Simulation summary

## Li2NbBiO6 (R-3), (11-20) surface, 7.8 Å film
DFT-LDA results
electron affinity: 6.40 eV

## CdTeMoO6 (P-421m, tetragonal)
r²SCAN+D3(BJ) results
lattice constant a: 5.266 Å
unit-cell parameter c: 9.010 Å
D_calc: 5.741 g/cm³
mean NN distance: 1.864 Å
mean interlayer distance: 9.010 Å
experiment: a = 5.284 Å (tetragonal), density 5.59 g/cm³ (tetragonal, directly measured density)

## diiron arsenide (P4/nmm, tetragonal)
DFT (PBEsol) results
density of states within about 0.2 eV of the Fermi energy: 0.996 states/eV per atom
electron spin polarization in an energy window around EF: -73.99 %
highest spin magnetic moment among all atomic sites: 2.173 μB
experiment: ordered moment 1.28 μB (Cu2Sb type, for Fe, site M(I))

## BaSrCl4 (101) surface (P4/mmm, tetragonal), 8.2 Å thick
DFT (PBE) results
remark: doubtful: it includes the strain energy of another functional's geometry
surface energy per unit area: 0.12 J/m2

## GeSc2Te3S (Imm2, orthorhombic)
MACE-MPA-0 (machine-learned potential) results
ΔEf: -0.92 eV/atom

## face-centered cubic nickel (001) surface, 6.9 Å thick
DFT (PBE) results
net magnetic moment μ: 0.69 Bohr magnetons per atom

## titanium monosulfide (11-20) surface (P-6m2, hexagonal), 8.1 Å thick
PET-OMAD-S (machine-learned potential) results
surface energy per unit area: 1.77 J/m2

## Si4H, isolated sheet, Cl substitution at the outermost H sites
DFT (r2SCAN) results
calculated energy band gap: 1.06 eV

## Sb4Se3Te3 (Pmn21, orthorhombic), isolated sheet, N = 2 layers
PBE+D3(BJ) results
mean NN distance: 2.781 Å
separation of the outermost nuclei along the surface normal: 24.01 Å
mean interlayer distance: 12.21 Å

## alpha-tin (Fd-3m, cubic)
MACE-MPA-0 (machine-learned potential) results
G_Hill: 10.69 GPa
Young's modulus (Voigt–Reuss–Hill average): 29.20 GPa
elastic modulus C11: 48.06 GPa
elastic modulus C12: 30.21 GPa
elastic modulus C44: 12.07 GPa
Poisson's ratio (Hill): 0.365
experiment: C11 69 GPa (gray tin, 300 K), C12 29.3 GPa (semiconducting form), C44 36.2 GPa (semiconducting form); Sn (I41/amd): Young's modulus 50 GPa (293 K, annealed), Poisson's ratio 0.34 (298 K); Sn (tetragonal, I41/amd): shear modulus 18.4 GPa

## Si2GeO6 (C222)
rigid-ion Morse (force field) results
cell volume per atom: 14.9 Å^3/atom

## CaF2-type cobalt disilicide (111) surface, 18.4 Å thick
r²SCAN+rVV10 results
density of states within about 0.2 eV of the Fermi energy: 0.457 states/eV per atom

## rock salt sodium chloride (110) surface (Fm-3m, cubic), 12.1 Å thick
HSE06@PBE results
electron affinity: 1.73 eV
experiment: NaCl (rock salt, Fm-3m): electron affinity 0.5 eV (single crystal, from lowering of Na work function at Na colloids in NaCl, photoconductivity versus photoemission threshold)

## SnGeO4 (001) surface (P21/c, monoclinic), 5.1 Å thick
rigid-ion Morse (force field) results
surface energy per unit area: 1.89 J/m2

## CoPdSi2 (100) surface (P21, monoclinic), 4.6 Å thick
DFT (PBE) results
density of states within about 0.2 eV of the Fermi energy: 0.564 states/eV per atom

## HfGeTe4 (110) surface (Cmc21, orthorhombic), 7.7 Å thick
DFT-LDA results
electron affinity: 4.43 eV